Ba₃Pb₂Ge₇ [C2/m]
functional: LDA
remark: doubtful: it includes the strain energy of another functional's geometry
energy of mixing from BaPb3 and BaGe3 in the R-3m structure: 68.50 meV/atom